First-principles data

When scandium-doped P6₃mc ZnO with 1.39% substitution on the zinc sublattice (5.9×10²⁰ dopant atoms/cm³) (periodic dopants in the neutral charge state, lattice vectors of the r2SCAN-relaxed undoped host, spin-orbit effects omitted) is calculated with TASK on r2SCAN geometries (remark: not checked against measurements), the mean E − E_VBM of the Sc d level in the CB is 5.24 eV, the energy above the valence band edge of the bottom of the conduction-band Sc d level is 5.14 eV, the energy above the valence band edge of the top of the Sc d level in the conduction band is 5.27 eV, the fractional occupation of the Sc d level in the conduction band is 0.0 % and the dopant (Sc) contribution to the Sc d level within the conduction band (CB) is 80 %.